{"compound": "amorphous multicomponent oxide with In, Ga and Zn cations in a mole ratio of 1:1:4", "system": "O atom (neighbours Ga at 1.87 Å (which has 4 O), Zn at 1.95 Å (4 O), Zn at 2.03 Å (5 O), Zn at 2.20 Å (5 O); 3.74 Å from the defect) at an O vacancy (charge +2; the missing O was bonded to 1 In, 1 Ga and 1 Zn; nearest metals Ga at 1.9 Å, In at 2.1 Å, Zn at 2.3 Å, Zn at 3.2 Å and Zn at 3.3 Å), broadened by 1 eV, energy scale aligned to the experimental peak of ZnO", "method": "r2SCAN with half a core hole", "remark": "such values missed their lab check; a learned potential made the glass; includes a lasting rearrangement of the glass", "O K-edge XANES onset energy at σ = 0.25 Mb [eV]": 532.38, "absorption-weighted mean photon energy ⟨E⟩ at the O K edge from 528 to 548 eV [eV]": 539.13, "energy position of peak 1 of 2 in the O K-edge X-ray absorption near-edge structure [eV]": 534.7, "O K-edge absorption peak energy (2nd of 2 peaks) [eV]": 544.6}
{"compound": "clean TiN(100)", "system": "reaction MoOF4 → MoOF3* + F* at a full inhibitor layer of butanethiol (bound by BuSH → C4H9S* + ½ H2; 5.6 per nm²), slab cell with a surface area of 1.78 nm²", "method": "r2SCAN+rVV10", "remark": "other bonds change too; the inhibitors move aside, over an unknown barrier; the reference layer relaxed to a lower form", "Bader charge on the reacting Ti atom in the transition state [e]": 1.92, "Bader charge on the reacting Mo atom in the transition state [e]": 2.11, "Bader charge on the reacting F atom in the transition state [e]": -0.72}
{"compound": "gaseous PH2(SiMe3)", "system": "name: (trimethylsilyl)phosphine", "method": "ωB97M-V without VV10//ωB97X-D3(BJ)", "remark": "not checked against measurements", "rotationally averaged electronic polarisability in the static limit [Å³]": 14.1}
{"compound": "F-bearing a-SiO2 + 5.5 HF(ads)/nm² in a rearranged geometry", "system": "removal of one surface atom as SiF4(g), A = 1.45 nm² per surface cell", "method": "r2SCAN+rVV10", "remark": "not checked against measurements; a rebuilt layer, which a real surface needn't reach; an upper bound; one patch of a glass that a learned potential made", "energy required for removal at the least strongly held site found, any ligands being taken from the surface [eV]": 0.90}
{"compound": "the gas-phase dissociative ionization e⁻ + WCl5(OMe2) → WCl5 + Me2O⁺ + 2 e⁻", "method": "PBE0-D3(BJ)//ωB97X-D3(BJ)", "remark": "not checked against measurements", "reaction threshold energy from thermochemistry at 0 K [eV]": 10.35}
{"compound": "CoSi2", "space_group": "#225", "system": "Sn diffusing interstitially", "method": "r²SCAN", "tin Bader net charge in the minimum-energy state [e]": 0.53, "Sn magnetic moment in the lowest-energy configuration [Bohr magnetons]": 0.0, "relaxation volume in the lowest-energy state [Å³]": 21.8, "d_min(Sn-Co) in the lowest-energy configuration [Å]": 2.41, "d_min(Sn-Si) in the lowest-energy configuration [Å]": 2.53}
{"compound": "(111) surface of rhodium covered by one quarter of a monolayer of oxygen", "method": "GGA-PBEsol", "remark": "the added element's arrangement is assumed", "work function [eV]": 5.74}
{"compound": "TaZn2", "space_group": "#194", "system": "structure optimized with r2SCAN", "method": "r2SCAN + spin-orbit coupling + Boltzmann transport with a constant relaxation time", "remark": "the same calculation in r2SCAN missed its lab check on Hall coefficients for a constant mean free path; the mean Hall coefficient's sign depends on the scattering that is assumed", "ordinary Hall effect (OHE) coefficient in a weak a-axis magnetic field at 295 K (negative for electrons) [×10⁻¹⁰ m³/C]": -10.0, "weak-field ordinary Hall constant at 295 K for a c-axis field (positive if hole-like) [×10⁻¹⁰ m³/C]": -13.9, "orientationally averaged weak-field ordinary Hall coefficient at 295 K [×10⁻¹⁰ m³/C]": -11.3}
{"compound": "ferroelectric orthorhombic ZrO2", "system": "Zn interstitial defect (Zn_i), chemical potentials referenced to the elemental phases", "method": "r2SCAN with HSE06 band edges", "remark": "a lower state may be missing; not checked against measurements", "midgap formation energy [eV]": 2.53, "preferred defect charge q with the electron chemical potential at mid-gap [e]": 2}
{"compound": "Pca2_1 Hf0.5Zr0.5O2 (110) slab in vacuum (7 cation layers)", "system": "adsorbate-free, polar along c, Hf and Zr ordered in alternate layers", "method": "r2SCAN+rVV10", "remark": "not checked against measurements; the k-mesh can miss a band edge", "IP (surface with the higher vacuum level) [eV]": 5.54, "ionization potential (IP) at the face with the lower vacuum level [eV]": 5.40, "depth of the conduction band minimum below the higher of the two surface vacuum levels [eV]": 1.96, "electron affinity relative to the lower of the film's two vacuum levels [eV]": 1.82, "computed bandgap (counting any surface states) [eV]": 3.58}
{"compound": "alpha-TeO2", "space_group": "#92", "system": "substitutional P on the O site (PO)", "method": "HSE", "remark": "this charge state isn't settled", "d_NN(P–Te) at q = -1 [Å]": 2.40, "off-center displacement of P (charge state -1) [Å]": 0.59}
{"compound": "NO2 + O⁻ channel of DEA to gaseous NO3", "system": "parent molecule: the neutral radical of the nitrato ligand", "method": "r2SCAN-D4//ωB97X-D3(BJ)", "remark": "not checked against measurements", "reaction threshold energy from thermochemistry at 0 K [eV]": 0.98}